Relaxed structures from a DFT study of a Si dangling bond (backed by three Si, a centre of the Pb family) near the interface of SiO2 on Si0.75Ge0.25(110) strained to Si

They can include metastable forms and reference structures, such as a clean host or a free molecule. Learned potentials proposed many of the starting structures, and made any amorphous part.

A reaction's end (Ge24H6O73Si128), relaxed in HSE06:
231
Lattice="10.8886 0 0 0 11.5491 0 -0.1192 0.8476 31.2664" pbc="T T T"
Si 1.5 0.325 0.641
Si 1.511 4.098 0.554
Si 7.966 6.084 0.64
Si 7.936 2.171 0.653
Si 2.863 6.043 0.683
Si 1.467 7.906 0.666
Si 2.73 9.886 0.727
Si 2.903 2.208 0.788
Si 8.065 9.944 0.811
Si 6.63 0.227 0.866
Si 6.685 4.142 0.851
Si 6.709 8.039 0.851
Si 0.003 0.309 2.516
Si 9.497 2.208 2.468
Si 0.018 4.127 2.46
Si 9.494 6.028 2.471
Ge 0.014 7.955 2.579
Si 9.539 9.931 2.62
Si 4.026 6.052 2.717
Si 3.991 9.911 2.71
Si 5.347 0.253 2.795
Si 4.05 2.186 2.799
Ge 5.404 4.13 2.824
Ge 5.393 7.998 2.803
Si 1.235 0.274 4.548
Si 8.16 2.198 4.47
Si 1.284 4.167 4.49
Si 8.203 6.048 4.497
Si 6.786 0.295 4.623
Si 2.667 6.052 4.606
Si 1.298 7.947 4.617
Ge 2.643 9.907 4.647
Ge 8.185 9.908 4.603
Ge 2.61 2.204 4.65
Si 6.861 4.135 4.669
Si 6.827 7.948 4.677
Si 10.849 0.247 6.512
Ge 9.466 2.172 6.482
Ge -0.021 4.155 6.495
Si 4.082 6.046 6.502
Si 9.497 6.094 6.465
Si 5.459 0.261 6.562
Ge 4.077 2.212 6.592
Si 5.471 4.149 6.558
Si 5.434 7.975 6.572
Si 10.862 7.984 6.553
Si 4.085 9.902 6.567
Si 9.512 9.892 6.581
Ge 8.122 6.066 8.42
Ge 1.346 0.269 8.47
Si 6.792 0.268 8.489
Si 2.701 2.225 8.531
Si 8.124 2.193 8.467
Si 1.335 4.109 8.479
Si 6.774 4.104 8.492
Ge 2.717 6.054 8.47
Si 1.338 8.001 8.475
Si 6.747 8.011 8.524
Si 2.74 9.876 8.501
Si 8.145 9.901 8.495
Si 9.489 2.19 10.388
Si -0.012 4.087 10.405
Si 4.077 6.091 10.426
Ge 9.546 6.066 10.393
Si 0.019 8.025 10.427
Si 9.513 9.903 10.408
Si -0.036 11.822 10.433
Ge 5.404 11.817 10.442
Si 4.01 2.204 10.463
Ge 5.415 4.127 10.456
Si 5.43 7.99 10.476
Si 4.036 9.863 10.467
Si 8.134 2.195 12.314
Si 1.32 4.103 12.344
Ge 2.676 6.069 12.347
Si 1.345 11.806 12.35
Si 2.677 2.189 12.388
Si 6.784 4.096 12.407
Ge 8.136 6.056 12.379
Si 1.308 8.026 12.401
Si 6.744 7.995 12.431
Si 2.709 9.903 12.412
Ge 8.163 9.902 12.381
Si 6.777 11.838 12.396
Ge 9.525 2.22 14.242
Si 4.057 2.173 14.292
Si 5.424 4.073 14.319
Si 0.013 4.157 14.289
Ge 4.102 6.07 14.325
Si 9.534 6.067 14.3
Si -0.025 7.984 14.347
Ge 0.019 11.781 14.339
Si 5.419 11.828 14.315
Si 5.428 8.039 14.389
Si 4.033 9.923 14.381
Si 9.487 9.865 14.37
Si 1.463 4.101 16.143
Si 2.782 2.17 16.248
Si 6.743 4.092 16.248
Ge 8.077 6.059 16.185
Si 6.757 11.829 16.243
Ge 8.204 2.196 16.26
Si 2.731 6.037 16.26
Si 8.079 9.911 16.253
Si 1.359 11.851 16.323
Ge 1.306 7.975 16.357
Si 6.691 8.024 16.385
Si 2.712 9.926 16.366
Si 9.519 5.94 18.04
Si 0.195 4.199 18.059
Si 4.121 2.181 18.194
Si 9.675 2.331 18.166
Si 5.451 4.106 18.215
Si 4.042 5.984 18.195
Si 10.657 7.978 18.24
Si 9.411 9.979 18.161
Si -0.028 11.817 18.246
Si 5.454 11.796 18.199
Si 5.284 7.947 18.363
Si 4 9.979 18.369
O 8.604 5.499 19.343
H 3.199 2.176 19.368
O 8.646 2.753 19.381
O 1.047 4.344 19.477
O 6.432 11.73 19.521
O 6.397 4.097 19.57
O 3.118 5.966 19.554
O 8.534 10.127 19.552
O 0.859 11.595 19.613
O 3.127 10.289 19.744
O 6.089 7.684 19.795
Si 7.972 4.125 19.922
Si 1.917 5.338 20.42
Si 0.286 7.93 20.517
Si 7.426 10.87 20.454
Si 1.774 10.66 20.568
O 1.029 6.559 20.987
O 1.082 9.263 20.976
H 9.861 7.958 21.183
Si 6.114 8.199 21.322
O 6.657 9.72 21.29
O 8.268 4.133 21.483
O 8.075 11.906 21.508
O 2.497 4.517 21.67
O 1.955 11.469 21.943
O 4.639 8.23 22.002
O 6.995 7.227 22.292
O 3.078 2.107 22.58
O 4.945 3.972 22.571
Si 3.35 3.69 22.734
Si 8.718 4.602 22.938
Si 7.697 0.834 23.005
O 6.607 2.015 23.015
O 9.181 6.16 23.009
Si 2.072 0.982 23.152
O 9.952 3.714 23.449
Si 8.105 7.278 23.488
O 0.697 1.688 23.633
Si 6.079 3.417 23.598
Si 4.457 8.347 23.607
O 8.426 8.868 23.662
O 9.028 1.27 23.778
O 7.358 4.385 23.809
O 7.016 11.16 23.774
O 3.228 9.303 23.978
Si 10.202 2.29 24.178
O 4.108 6.881 24.215
O 5.837 8.916 24.248
O 2.935 4.057 24.265
Si 7.237 9.714 24.408
O 2.678 11.787 24.459
H 0.397 9.198 24.839
O 0.805 10.063 24.835
O 5.339 3.278 25.04
Si 2.399 10.275 24.971
O 7.841 6.854 25.05
Si 3.894 3.807 25.554
Si 3.608 6.708 25.748
O 10.116 2.542 25.784
O 2.007 6.966 25.864
O 7.603 9.939 25.964
O 10.297 7.156 26.139
O 9.072 4.888 26.34
O 4.005 5.242 26.3
Si 8.816 6.481 26.291
H 6.67 0.718 26.478
O 3.26 2.698 26.522
O 2.888 10.032 26.501
O 4.374 7.848 26.583
Si 0.811 7.046 26.945
Si 9.47 3.448 26.958
Si 6.78 10.902 26.99
O 5.327 10.271 27.195
Si 4.086 9.277 27.283
O 8.143 2.812 27.645
O 8.139 7.042 27.642
O 1.393 1.317 27.818
O 0.89 5.782 27.916
O 1.01 8.323 27.898
Si 2.663 2.298 27.954
O 10.495 3.603 28.202
O 7.502 10.902 28.433
O 9.886 12.042 28.574
O 2.187 3.646 28.717
O 9.695 9.446 28.733
O 3.764 1.514 28.845
Si 0.805 4.474 28.831
O 3.869 8.889 28.843
O 7.392 4.964 28.942
Si 7.47 3.368 29.01
Si 7.431 6.56 29.004
Si 0.558 12.133 28.984
O 5.949 2.857 29.103
O 5.925 7.149 29.093
Si 0.367 9.198 29.074
O 1.127 10.625 29.147
Si 8.944 10.831 29.103
Si 4.811 2.085 29.932
Si 4.77 7.995 29.854
O 8.319 2.932 30.331
O 8.317 6.991 30.303
O 0.679 1.333 30.414
O 0.562 4.86 30.381
O 0.492 8.528 30.535
O 3.782 6.994 30.66
O 8.843 10.921 30.705
O 5.518 0.926 30.804
O 3.997 3.063 30.928
O 5.516 9.002 30.87
H 3.561 10.752 30.86
H 5.589 5.031 31.004

A reaction's end (Ge24H6O73Si128), relaxed in HSE06:
231
Lattice="10.8886 0 0 0 11.5491 0 -0.1192 0.8476 31.2664" pbc="T T T"
Si 1.499 0.326 0.642
Si 1.511 4.101 0.551
Si 7.967 6.084 0.636
Si 7.936 2.172 0.651
Si 2.864 6.045 0.683
Si 1.467 7.907 0.668
Si 2.73 9.887 0.728
Si 2.903 2.21 0.786
Si 8.066 9.943 0.814
Si 6.632 0.228 0.869
Si 6.685 4.143 0.85
Si 6.71 8.04 0.851
Si 0.004 0.312 2.517
Si 9.498 2.211 2.467
Si 0.019 4.13 2.458
Si 9.494 6.03 2.469
Ge 0.014 7.957 2.581
Si 9.541 9.934 2.621
Si 4.027 6.054 2.717
Si 3.991 9.913 2.71
Si 5.348 0.256 2.796
Si 4.05 2.189 2.797
Ge 5.405 4.132 2.824
Ge 5.394 8 2.803
Si 1.236 0.278 4.549
Si 8.161 2.201 4.471
Si 1.284 4.17 4.488
Si 8.204 6.051 4.497
Si 6.786 0.298 4.625
Ge 2.611 2.208 4.65
Si 2.668 6.055 4.606
Si 1.3 7.95 4.618
Ge 2.644 9.91 4.648
Ge 8.186 9.912 4.604
Si 6.862 4.138 4.669
Si 6.827 7.952 4.677
Si 10.85 0.252 6.514
Ge 9.466 2.177 6.483
Ge -0.021 4.16 6.492
Si 4.084 6.051 6.503
Si 9.498 6.099 6.465
Si 5.46 0.266 6.565
Ge 4.079 2.217 6.591
Si 5.473 4.154 6.559
Si -0.026 7.989 6.554
Si 5.435 7.98 6.572
Si 4.086 9.907 6.569
Si 9.513 9.897 6.582
Ge 8.123 6.073 8.422
Ge 1.348 0.276 8.472
Si 6.792 0.274 8.493
Si 2.703 2.231 8.529
Si 8.124 2.198 8.47
Si 1.337 4.116 8.473
Si 6.775 4.111 8.494
Ge 2.719 6.061 8.471
Si 1.34 8.008 8.476
Si 6.748 8.017 8.524
Si 2.742 9.882 8.503
Si 8.146 9.908 8.496
Si 9.49 2.196 10.391
Si -0.012 4.094 10.396
Si 4.077 6.099 10.429
Ge 9.548 6.074 10.395
Si 0.021 8.034 10.428
Si 9.515 9.911 10.408
Si -0.032 11.829 10.437
Ge 5.405 11.826 10.448
Si 4.01 2.212 10.461
Ge 5.416 4.135 10.457
Si 5.432 7.998 10.478
Si 4.037 9.871 10.47
Si 8.134 2.203 12.317
Si 1.323 4.108 12.328
Si 2.681 2.197 12.388
Si 6.784 4.104 12.408
Ge 2.673 6.08 12.351
Ge 8.136 6.064 12.381
Si 1.306 8.04 12.404
Si 6.747 8.005 12.433
Si 2.716 9.911 12.42
Ge 8.164 9.914 12.38
Si 1.351 11.815 12.354
Si 6.777 11.847 12.405
Ge 9.526 2.221 14.247
Si 4.048 2.182 14.298
Si 5.429 4.074 14.321
Si 0.011 4.163 14.264
Ge 4.105 6.074 14.328
Si 9.541 6.076 14.3
Si -0.038 8.005 14.345
Ge 0.032 11.793 14.35
Si 5.419 11.848 14.325
Si 5.436 8.04 14.395
Si 4.044 9.933 14.388
Si 9.476 9.893 14.376
Si 1.507 4.088 16.077
Ge 8.1 6.04 16.197
Si 8.035 9.953 16.242
Si 2.853 2.183 16.306
Ge 8.188 2.193 16.258
Si 6.736 4.091 16.26
Si 2.727 6.056 16.265
Ge 1.307 7.997 16.343
Si 1.387 11.886 16.327
Si 6.687 11.865 16.302
Si 6.715 8.024 16.383
Si 2.718 9.944 16.37
Si 0.18 4.158 17.936
Si 9.545 5.946 18.075
Si 9.365 10.004 18.138
Si 9.669 2.295 18.165
Si 5.408 4.037 18.199
Si 4.096 5.995 18.162
Si 10.639 8.014 18.213
Si -0.013 11.789 18.242
Si 5.3 7.98 18.344
Si 5.337 11.938 18.263
Si 3.874 2.271 18.44
Si 4.007 10.014 18.37
H 1.988 3.386 19.285
O 8.689 2.753 19.403
O 1.302 4.145 19.406
O 8.638 5.483 19.366
O 6.407 4.074 19.53
O 8.479 10.172 19.52
O 3.175 6.005 19.553
O 0.814 11.499 19.634
O 6.37 11.793 19.552
O 6.092 7.692 19.785
O 3.113 10.235 19.753
Si 7.965 4.112 19.918
Si 2.023 5.355 20.425
Si 7.377 10.907 20.44
Si 0.263 7.906 20.471
Si 1.767 10.596 20.582
O 0.927 6.437 20.831
O 1.119 9.171 21.011
H 9.859 7.917 21.175
Si 6.115 8.209 21.309
O 6.63 9.74 21.277
O 8.224 4.124 21.488
O 8.059 11.912 21.507
O 2.53 4.541 21.691
O 1.936 11.427 21.949
O 4.644 8.213 22.003
O 7.01 7.239 22.273
O 3.049 2.096 22.548
O 4.954 3.946 22.586
Si 3.365 3.661 22.747
Si 8.708 4.588 22.933
Si 7.695 0.818 23.011
O 6.605 1.998 23.048
O 9.18 6.144 23.001
Si 2.061 0.959 23.14
O 9.947 3.693 23.425
Si 8.111 7.273 23.477
O 0.691 1.672 23.626
Si 6.087 3.403 23.622
Si 4.468 8.335 23.608
O 8.442 8.86 23.659
O 9.028 1.249 23.784
O 7.363 4.373 23.828
O 7.017 11.139 23.775
O 3.247 9.3 23.981
Si 10.198 2.276 24.173
O 4.104 6.87 24.214
O 5.852 8.89 24.248
O 2.937 4.027 24.269
Si 7.249 9.697 24.41
O 2.685 11.784 24.449
H 0.402 9.197 24.846
O 0.816 10.059 24.819
O 7.844 6.848 25.039
Si 2.409 10.271 24.967
O 5.342 3.277 25.062
Si 3.892 3.798 25.568
Si 3.601 6.705 25.748
O 10.116 2.544 25.776
O 2 6.967 25.858
O 7.614 9.923 25.965
O 10.293 7.157 26.138
O 9.073 4.887 26.335
O 3.989 5.238 26.303
Si 8.813 6.479 26.286
O 3.259 2.688 26.532
O 2.888 10.032 26.499
H 6.687 12.256 26.47
O 4.369 7.844 26.581
Si 0.807 7.044 26.944
Si 9.469 3.447 26.954
Si 6.789 10.891 26.985
O 5.331 10.267 27.178
Si 4.088 9.276 27.28
O 8.143 2.811 27.641
O 8.132 7.038 27.635
O 1.388 1.312 27.821
O 0.893 5.776 27.909
O 1.009 8.319 27.899
Si 2.659 2.29 27.964
O 10.495 3.601 28.198
O 7.5 10.891 28.433
O 9.882 12.036 28.573
O 2.184 3.641 28.721
O 9.693 9.44 28.735
Si 0.803 4.472 28.83
O 3.873 8.894 28.84
O 3.759 1.506 28.854
O 7.385 4.961 28.934
Si 7.466 3.366 29.006
Si 7.427 6.558 29
Si 0.553 12.128 28.987
O 5.946 2.85 29.096
O 5.922 7.15 29.088
Si 0.366 9.193 29.077
O 1.124 10.621 29.148
Si 8.941 10.824 29.105
Si 4.811 2.082 29.934
Si 4.771 7.997 29.853
O 8.316 2.933 30.326
O 8.314 6.988 30.298
O 0.673 1.33 30.416
O 0.56 4.864 30.378
O 0.492 8.524 30.537
O 3.781 6.998 30.657
O 8.841 10.917 30.706
O 5.521 0.925 30.806
O 3.999 3.064 30.927
O 5.519 9.004 30.867
H 3.56 10.753 30.859
H 5.59 5.033 31.002
